Computed values

At the HSE06 level, a Hf atom (bonded to 6 O at 1.97 to 2.63 Å; 5.0 Å into the amorphous HfO2 from the interface) in a stack of all-amorphous HfO2-on-SiO2 stack (remark: one small model of the interface) shows a Hf IAO charge (ground state) of 1.50 e. According to transition-state theory on HSE06-D3(BJ)//r2SCAN+rVV10 with a CCSD(T) cluster correction, the etch step (*N)2(*NH)SiF + HF(g) + HF(g) → (*N)2SiF2···*NH2 + HF(g) (HF adding across the Si-N back bond (to *NH), with a second HF as the proton's relay) on β-Si3N4(0001) with 6.0 F and 6.0 NH per nm² (1.50 nm² cell) (remark: r2SCAN+rVV10 missed its lab check on barriers; a lower path may exist) has a common logarithm of the rate coefficient in s⁻¹ for crossing the barrier from the adsorbed state at 25 °C of -11.1, a common logarithm of the rate coefficient in s⁻¹ for crossing the barrier from the adsorbed state at 250 °C of -2.0 and a common logarithm of the rate coefficient in s⁻¹ for crossing the barrier from the adsorbed state at 600 °C of 2.7. According to HSE06+D3(BJ)//r2SCAN+rVV10, a 4-atom Ir cluster on a free monolayer of MoS2, with one top S in 16 missing (lowest form found, unreacted with the surface) (remark: the same calculation in r2SCAN+rVV10 missed its lab check; each separated part has a vacancy of its own) has an island binding energy per atom with respect to well-separated adatoms (> 0 if bound) of -0.30 eV and a fragmentation energy into adsorbed clusters of 2 and 2 atoms of 1.26 eV. According to r2SCAN with semicore states, a Zn atom (bonded to 5 O at 1.87 to 2.28 Å) in a-In–Ga–Zn–O with cation ratio In:Ga:Zn = 2:1:2 (defect-free, quenched sample 1) (remark: such values missed their lab check; a learned potential made the glass) has a nuclear quadrupole coupling constant C_Q of ⁶⁷Zn of -24.4 MHz. At the r2SCAN+rVV10 level, layered h-Al0.67Sc0.33N (constrained flat) with 6.25 cat.% Zn and charge-compensating nitrogen vacancies (2.08% of N sites) (stress-free, one quasi-random Al29Sc16Zn3N47 cell) (remark: not checked against measurements) shows an energy referenced to the wurtzite polymorph of 77.6 meV per formula unit. According to HSE06 on r2SCAN+rVV10 geometries, a vacuum-separated HfO2 (100) slab containing 6 cation layers and constructed from the monoclinic structure (space group P21/c) (bare) (remark: this method missed its lab check; the k-mesh can miss a band edge) has an IP (bulk VBM, average of both sides) of 8.68 eV. At the r2SCAN+rVV10 level, initially bare Si(100), with buckled dimers (p(2×2)), after adsorbing 10.2 H per nm² (1.18 nm² cell) (remark: a rebuilt layer, which a real surface needn't reach) shows a no. of broken back bonds (whole cell) of 2. At the transition-state theory on RPBE//r2SCAN+rVV10 level, the reaction Si2H6(g) → Si2H5* + H* (dissociative adsorption) at the two atoms of one dimer (bare Ge and bare Ge) on clean Si(001)-2x1, Ge top layer (2.36 nm² cell) (remark: r2SCAN+rVV10 missed its lab check on barriers) shows a log10 of the number of barrier crossings per second per free site from the gas at 1 Torr, 400 °C of -4.2, a log10 of the number of barrier crossings per second per free site from the gas at 1 Torr, 600 °C of -2.8, a log10 of the number of barrier crossings per second per free site from the gas at 1 Torr, 800 °C of -1.9 and a log10 of the number of barrier crossings per second per free site from the gas at 1 Torr, 1000 °C of -1.2. At the RPBE//rev-vdW-DF2 level, the decomposition of surface-bound CH3CH(CH3)O to surface-bound CH3C(CH3)O and hydrogen adatom on Ir(111) shows an ETS − EIS, with the adsorbed reactant as initial state of 0.20 eV. At the r2SCAN level, a Ga atom (bonded to 4 O; 3.81 Å from the defect) at interstitial H (charge +1; as a hydroxyl; nearest metals Ga at 2.4 Å, Ga at 2.7 Å, Zn at 2.7 Å, Ga at 2.8 Å and Ga at 3.2 Å) in amorphous InGaZnO4 (remark: not checked against measurements; a learned potential made the glass; includes a lasting rearrangement of the glass; without the cell's charged background, about 0.2 eV higher per unit of positive charge; with the core hole its sign may differ) shows an initial-state Ga 1s binding energy relative to the average for gallium in the defect-free film of 0.30 eV and a defect-induced initial-state shift in the Ga 1s binding energy of the same atom of -0.13 eV. At the r2SCAN+rVV10//rev-vdW-DF2 level, adsorbed HI on ε-TaN(10-11) (N termination) (remark: the same calculation in rev-vdW-DF2 missed its lab check on binding energies; some starts fell apart, so it may be short-lived) shows a ΔG of adsorption at 200 °C and a pressure of 10 Pa, harmonic adsorbate model of -0.14 eV, a ΔG of adsorption at 300 °C and a pressure of 10 Pa, harmonic adsorbate model of 0.09 eV and a ΔG of adsorption at 400 °C and a pressure of 10 Pa, harmonic adsorbate model of 0.31 eV. At the transition-state theory on r2SCAN+rVV10 level, the reaction Hf(NMe2)4 → C8H23HfN4* + H* (by C-H scission, on the surface's metal atoms; Hf(NMe2)4 = tetrakis(dimethylamido)hafnium) on Mo(110)-(2×1)-O (0.5 ML, threefold hollow sites) (1.12 nm² cell, gas at 10 Pa) (remark: this method missed its lab check on sticking probabilities; a lower path may exist; assumes that the H is carried off; crowded by its periodic images; other bonds change too; the adsorbed molecule has a nearly broken bond; with estimated vibrations) shows a log10 of net reaction events per site per second at 150 °C, disregarding competing reactions of 2.9, a log10 of net reaction events per site per second at 250 °C, disregarding competing reactions of 4.0, a log10 of net reaction events per site per second at 350 °C, disregarding competing reactions of 4.0 and a log10 of net reaction events per site per second at 450 °C, disregarding competing reactions of 4.0. At the r2SCAN level, an In atom (with a share of the trapped electrons; neighbours O at 2.20, 2.28 and 2.34 Å; nearest metal Ga at 3.21 Å; 1.92 Å from the defect) at an O vacancy (charge 0; the missing O was bonded to 2 In, 1 Ga and 1 Zn; nearest metals In at 1.9 Å, In at 2.2 Å, Ga at 2.4 Å, Zn at 3.0 Å and Zn at 3.4 Å) in amorphous In-Ga-Zn oxide (In:Ga:Zn = 2:1:3) (remark: a learned potential made the glass; includes a lasting rearrangement of the glass) shows a gain ΔNs in sphere-integrated s-state occupation, referenced to the same atom in the defect-free system of 0.26. According to scalar-relativistic MP2, a free pair of neutral iodine and tungsten atoms (lowest electronic state found, relative to the separate atoms) (remark: not checked against measurements; lacks spin-orbit coupling, which matters here) has an interaction energy at a separation of 1.2 Å of 132.1 eV, an interaction energy at a separation of 1.3 Å of 87.80 eV, an interaction energy at a separation of 1.4 Å of 58.71 eV, an interaction energy at a separation of 1.5 Å of 38.12 eV, an interaction energy at a separation of 1.6 Å of 24.39 eV and an interaction energy at a separation of 1.8 Å of 8.548 eV. According to r2SCAN + Boltzmann transport with a constant mean free path, AlCuPt2 [P4/mmm, #123] (r2SCAN structure) (remark: this method missed its lab check) has an apparent Hall density at T = 295 K based on the magnitude of the average RH of 1.14 ×10²² cm⁻³ and a Hall mobility μH at 295 K per nanometer of mean free path of 2.71 cm2/V·s. At the RPBE level, Al–vacancy pair on the Sc sublattice in AlSc [Pm-3m, #221] (remark: the same calculation in r2SCAN missed its lab check on diffusion in compounds) shows an activation energy for migration of 1.36 eV, an activation energy for diffusion (formation + migration), stoichiometric crystal at 300 °C of 2.80 eV and a migration barrier Em (reference: lowest metastable intermediate on the minimum-energy path) of 1.15 eV. At the r2SCAN-D4//ωB97X-D3(BJ) level, the process e⁻ + SnO(OH)2 → SnO(OH) + OH⁻ (dissociative attachment, gas phase) (remark: not checked against measurements) shows a thermodynamic energy threshold E_thr at 0 K of 1.25 eV. According to rev-vdW-DF2, hydrogenation of the surface acac ligand to Hacac* by N2H4*, leaving NH2NH*, on Ru(10-15) (Hacac: acetylacetone (enol), acac: acetylacetonate) (remark: not checked against measurements) has a reaction energy E_rxn, non-interacting separate adsorbates of 0.06 eV. According to r2SCAN+rVV10//rev-vdW-DF2, the reaction Al(CH3CH(CH2)CH3)3(g) + Ti(N(CH3)2)3Cp(g) → TiAl(s) + 5 CH3C(CH2)CH3(g) + 3 HCN(g) + 7/2 H2(g) (remark: this method missed its lab check, putting depositions too far uphill) has an electronic reaction energy ΔEr of 8.92 eV, a free energy of reaction, ΔGr, at 200 °C and a partial pressure of 1 bar for each gas of 0.94 eV, a free energy of reaction, ΔGr, at 300 °C and a partial pressure of 1 bar for each gas of -0.48 eV and a free energy of reaction, ΔGr, at 400 °C and a partial pressure of 1 bar for each gas of -1.90 eV. At the transition-state theory on rev-vdW-DF2//r2SCAN+rVV10 level, the reaction O-H* + AlMe2(OiPr) → O-AlMe(OiPr)* + CH4 (AlMe2(OiPr) = isopropoxodimethylaluminium) at a full inhibitor layer of acetylacetone (enol) (bound by Hacac + OH* → C5H7O2* + H2O; 3.6 per nm²) on amorphous Al2O3 surface with an OH density of 7.2 nm⁻² (1.11 nm² cell, gas at 10 Pa) (remark: not checked against measurements; one patch of a glass that a learned potential made; the slab has a lower form; with estimated vibrations) shows a log10 of net reaction events per site per second at 150 °C, disregarding competing reactions of -6.7, a log10 of net reaction events per site per second at 250 °C, disregarding competing reactions of -6.2 and a log10 of net reaction events per site per second at 350 °C, disregarding competing reactions of -5.9. At the r2SCAN + spin-orbit coupling level, B2 TlY (r2SCAN structure) shows an average Fermi velocity of 6.66 ×10⁵ m/s. At the r2SCAN level, Hf/C co-substituted wurtzite Al0.67Sc0.33N (2.08% of cation sites Hf, 2.08% of anion sites C) (stress-free, one quasi-random Al31Sc16HfCN47 cell) shows a √(C33^D/ρ) of 8.49 km s⁻¹. At the r2SCAN+rVV10//rev-vdW-DF2 level, chd adsorbed on Al-terminated RuAl(100) (chd: 1,3-cyclohexadiene) (remark: the same calculation in rev-vdW-DF2 missed its lab check on binding energies) shows a ΔG of adsorption at 200 °C and a pressure of 10 Pa, harmonic adsorbate model of -0.31 eV, a ΔG of adsorption at 300 °C and a pressure of 10 Pa, harmonic adsorbate model of -0.03 eV and a ΔG of adsorption at 400 °C and a pressure of 10 Pa, harmonic adsorbate model of 0.26 eV. At the r2SCAN+rVV10 level, SiH4 on GaN(0001) with F:top-Ga = 3:4 (coverage 0.95 per nm², reacted: split into SiH3 (on F) and H (on Ga), 1 Si-H bond opened) (remark: not checked against measurements; the slab has an unscreened polarization field; other products may be lower) shows an E_ads for reactive adsorption from the gas phase (negative if exothermic) of -1.35 eV.